Simulation summary

Within r²SCAN, Fe3Ni20B6 (space group Fm-3m) is found to have a lattice constant a of 10.37 Å. In the lab, Fe3Ni20B6 (Fm-3m) shows a = 10.501 Å (Cr23C6 type).

Sn replacing In (site 6 of 6) in In6GaAs7 (space group Cm) (1 out of 18) was studied in r²SCAN, where its lattice constant a equals 7.434 Å, its lattice constant b equals 4.298 Å, its lattice constant c equals 24.57 Å, its mean distance from the doped site to its 4 nearest neighbours equals 2.656 Å and its change in volume per atom equals 0.770 %.

Within r²SCAN, Rh5Ge7 (space group I4mm) is found to have a lattice constant a of 8.004 Å and a lattice constant c of 6.069 Å.

BaSc2S3 (space group P-3m1) was studied in GGA-PBEsol, where its lattice constant a equals 3.795 Å and its lattice constant c equals 9.920 Å.

Within r²SCAN+D3(BJ), Cl substituting for Te in 1T-SiTe2 (space group P-3m1) (1 in 18) is found to have a lattice constant a of 3.789 Å, a lattice constant c of 6.675 Å, a mean distance from the doped site to its 3 nearest neighbours of 2.757 Å and a change in volume per atom of -0.416 %.

Within GGA-PBEsol, a film with its surfaces parallel to the (001) planes of Co2PtNi2 (thickness ≈ 8 Å, indexed as {110} in the underlying tetragonal cell) is found to have a lattice constant a of 3.576 Å, a lattice constant b of 7.945 Å, a mean distance to the nearest neighbour of 2.418 Å and a height between the outermost atoms of 6.941 Å.

Within r²SCAN, γ-brass Cu9Al4 is found to have a lattice constant a of 8.624 Å. Measurements on it find a = 8.7 Å (γ brass, Al4Cu9 type).

Se substituting for P in NpP (space group Fm-3m) (25% Se) was studied in GGA-PBEsol, where its lattice constant a equals 5.569 Å, its mean distance from the doped site to its 6 nearest neighbours equals 2.784 Å and its change in volume per atom equals 2.566 %.